Computed values

At the ωB97M-V/SMD//B3LYP-D4 level, the reaction intermediate for oxidation of the Si-Ge bond in Si(OH)F2-GeH3 (SiGe cluster) by aqueous HO2⁻ (3 further explicit waters, etchant at 1 mol/L, multistep oxidation; at this point: adduct) shows a Si-Ge Wiberg bond order (bond to the leaving group) of 0.82, an intrinsic atomic orbital charge on the central Si of 1.65 e and an intrinsic atomic orbital charge on the leaving Ge of 0.09 e.
According to ωB97M-V/SMD//B3LYP-D4, the second intermediate of Si-Ge bond cleavage by F⁻ in water, computed on the SiH2(GeH3)-GeH3 cluster model of SiGe (1 further explicit water, etchant at 1 mol/L, associative path; at this point: with the bond broken and a new group on the center) has a Si-Ge Wiberg bond order (bond to the leaving group) of 0.07, an intrinsic atomic orbital charge on the central Si of 0.89 e, an intrinsic atomic orbital charge on the leaving Ge of -0.33 e and a Si-F Wiberg bond order (new bond) of 0.54.